First-principles data

DFT-r2SCAN predicts that a gold–hydrogen defect pair (Au_Si–H_i) in Si-I (μ_tot(q = +1) = 1 μB, μ_tot(q = 0) = 2 μB) (remark: the spin is unsure; the carrier changes its orbital on the way; such barriers missed their lab check, and real ones can be far lower) has a Marcus barrier for electron capture in charge state +1 of 1.92 eV and an Eb (Marcus), hole capture, q = 0 of 0.00 eV. DFT-r2SCAN predicts that a chromium dopant on a silicon site (CrSi) in low quartz (SiO2) (μ_tot(q = 0) = 2 μB, μ_tot(q = -1) = 3 μB) (remark: such barriers missed their lab check, and real ones can be far lower) has a Marcus barrier for electron capture in charge state 0 of 0.14 eV and an Eb (Marcus), hole capture, q = -1 of 1.20 eV. HISS predicts that K on Ga's site in wurtzite GaN [P63mc] (net spin 0 μB at charge +2 and 1 μB at charge +1) (remark: the spin is unsure; may be a broken-symmetry spin state; other motions may carry the capture; such barriers missed their lab check, and real ones can be far lower) has a Marcus barrier for electron capture in charge state +2 of 2.19 eV. DFT-HSE06 gives a carbon divacancy (VC–VC) in 4H-SiC [P63mc, No. 186] (hk configuration on C sites, total magnetic moment 1 μ_B for q = +3 and 0 μ_B for q = +2) (remark: the pair isn't bound at some charges; other motions may carry the capture; one vibration describes it poorly; such barriers missed their lab check, and real ones can be far lower) a Marcus barrier for electron capture in charge state +3 of 1.76 eV. DFT-HSE06 gives a carbon dopant on an oxygen site (CO) in monoclinic HfO2 [P21/c, No. 14] (O site type: 3 × Hf at mean 2.08 Å, spin polarization 0 μB at q = +6 and 1 μB at q = +5) (remark: it has rearranged away from the named sites; one charge is never the lowest (negative U); an unsure charge correction; other motions may carry the capture; such barriers missed their lab check, and real ones can be far lower) a Marcus barrier for electron capture in charge state +6 of 0.14 eV. DFT-r2SCAN gives Sb on N's site in beta-Si3N4 [P63/m] (on the N site with 3 Si neighbours at a mean 1.74 Å, net spin 1 μB at charge +1 and 0 μB at charge 0) (remark: it has rearranged away from the named sites; one charge is never the lowest (negative U); such barriers missed their lab check, and real ones can be far lower) a Marcus barrier for electron capture in charge state +1 of 1.48 eV and an Eb (Marcus), hole capture, q = 0 of 0.00 eV. DD-r2SCAN predicts that a sulfur dopant on an oxygen site (SO) in corundum (Al2O3) (net magnetization 1 μB (q = +3), 0 μB (q = +2), metastable geometry for q = +2) (remark: it has rearranged away from the named sites; one charge is never the lowest (negative U); one vibration describes it poorly; other motions may carry the capture; the carrier changes its orbital on the way; such barriers missed their lab check, and real ones can be far lower) has an Eb (Marcus), hole capture, q = +2 of 0.01 eV. DFT-r2SCAN predicts that a chromium dopant on a gallium site (CrGa) in beta-Ga2O3 (Ga site, CN = 6 (O), d_avg = 2.00 Å, M = 1 μB (q = +2), 2 μB (q = +1), metastable at q = +2) (remark: may be a broken-symmetry spin state; the carrier changes its orbital on the way; one charge would lose its carrier to a band; the host also self-traps holes; from an extrapolated curve; such barriers missed their lab check, and real ones can be far lower) has an Eb (Marcus), hole capture, q = +1 of 0.31 eV.